First-principles data

SevenNet-l3i5+D3(BJ) (machine-learned potential) run on Ba₂Lu₂O₅ [C2/m] finished: volume per atom = 17.8 Å³/atom
r2SCAN run on (110)-oriented Ba₄PtAg₂ surface [C2/m], 9.0 Å thick layer finished: work function Φ = 2.36 eV
r2SCAN run on (111)-oriented Cu3Au-type MnPd₃ surface, 4.4 Å thick layer finished: magnetic moment = 1.26 μ_B/atom
r2SCAN run on cubic spinel cadmium indium oxide, Ga substitutional on In (Ga(In)), substitution level 1/16 finished: a-axis length = 9.163 Å, doped-site bond distance d_avg, averaged over the 6 nearest neighbours = 2.032 Å, change in average atomic volume = -1.228 %
PBEsol run on Si₂C (disilicon carbide) [Cm] finished: DOS within ~0.4 eV of EF = 0.179 states/eV per atom
HSE06 run on CaCrO₃, film with its surfaces parallel to the (001) planes, film thickness ~8 Å (remark: not the ground state) finished: IP = 6.62 eV
r2SCAN run on Sr₂Au₃AgGa₄ [P4̄m2] finished: a-axis length = 4.505 Å, length of lattice vector c = 10.55 Å
r2SCAN run on Sn₅SiN₈ [R3̄m] finished: directionally averaged hole effective mass (harmonic mean) = 0.803 mₑ, formation energy referenced to the Fd3̄m phases of Si₃N₄ and Sn₃N₄ = 94.54 meV atom⁻¹